DFT results

When Hf2Ti2BiSb (I4mm, No. 107) is calculated with LDA, the density of electronic states g(E) within roughly 0.2 eV on either side of the Fermi level is 0.579 states/eV per atom. We ran vdW-DF2 on Ga4BN4Sb (R3m, No. 160) and found that its density of electronic states g(E) within roughly 0.2 eV on either side of the Fermi level is 0.082 states/eV per atom. We ran r2SCAN on Ti3Au2In (P4/mmm, No. 123) (at 4 GPa) and found that its density of electronic states g(E) within roughly 0.2 eV on either side of the Fermi level is 0.680 states/eV per atom and its spin polarisation near the Fermi level is 14.55 %. When AuAg2Bi4 (C2/m, No. 12) is calculated with PBEsol+D3(BJ), the density of electronic states g(E) within roughly 0.2 eV on either side of the Fermi level is 0.397 states/eV per atom. We ran SCAN on Nb3Au2 (I4/mmm, No. 139) (under biaxial strain of -1% in the (001) plane) and found that its density of electronic states g(E) within roughly 0.2 eV on either side of the Fermi level is 0.665 states/eV per atom. We ran LDA on BaGeBi2 (Cmcm, No. 63) (remark: doubtful) and found that its density of electronic states g(E) within roughly 0.2 eV on either side of the Fermi level is 0.366 states/eV per atom. We ran r2SCAN+SOC on Ni2CuSn (Fm-3m) and found that its density of electronic states g(E) within roughly 0.2 eV on either side of the Fermi level is 0.522 states/eV per atom and its average band velocity magnitude at EF is 6.432 10⁵ m/s. When TiZrCN (R3m, No. 160) is calculated with MS-PBEl, the density of electronic states g(E) within roughly 0.2 eV on either side of the Fermi level is 0.290 states/eV per atom and the average band velocity magnitude at EF is 6.866 10⁵ m/s. When VRh (P4/mmm, No. 123) (at 3 GPa) is calculated with PBEsol, the density of electronic states g(E) within roughly 0.2 eV on either side of the Fermi level is 1.059 states/eV per atom and the average band velocity magnitude at EF is 4.509 10⁵ m/s. When a two-dimensional structure of NbO2 is calculated with optB88-vdW, the density of electronic states g(E) within roughly 0.2 eV on either side of the Fermi level is 1.032 states/eV per atom. When BaSrTiRuO6 (F-43m, No. 216) (uniaxial strain ∥ [111]: +4.5%, transverse dimensions constant) is calculated with r2SCAN+D3(BJ), the density of electronic states g(E) within roughly 0.2 eV on either side of the Fermi level is 0.227 states/eV per atom, the spin polarisation near the Fermi level is -100 %, the largest local spin magnetic moment μ_spin is 1.264 μB, the energy relative to the unstrained structure is 23.78 meV atom⁻¹ and the uniaxial stress (+ tensile, − compressive) is 13.23 GPa. When Pt6CdAl (P4/mmm, No. 123) (using the Pt6InAl cell parameters) is calculated with HSEsol, the density of electronic states g(E) within roughly 0.2 eV on either side of the Fermi level is 0.549 states/eV per atom. When Ru is calculated with LDA, the density of electronic states g(E) within roughly 0.2 eV on either side of the Fermi level is 0.809 states/eV per atom. When UNiBi2 (P4/nmm, No. 129) is calculated with PBEsol (remark: not the ground state), the density of electronic states g(E) within roughly 0.2 eV on either side of the Fermi level is 2.250 states/eV per atom, the spin polarisation near the Fermi level is 79.77 % and the largest local spin magnetic moment μ_spin is 1.784 μB. When Ca2Ir4InGe3 (P-4m2, No. 115) (uniaxially strained by -1.2% along [001]) is calculated with PBEsol, the density of electronic states g(E) within roughly 0.2 eV on either side of the Fermi level is 0.438 states/eV per atom, the energy relative to the unstrained structure is 0.611 meV atom⁻¹ and the uniaxial stress (+ tensile, − compressive) is -1.216 GPa. When Mn3CoAl4 (P4/mmm) is calculated with r2SCAN, the density of electronic states g(E) within roughly 0.2 eV on either side of the Fermi level is 0.431 states/eV per atom, the spin polarisation near the Fermi level is -31.09 % and the largest local spin magnetic moment μ_spin is 2.836 μB.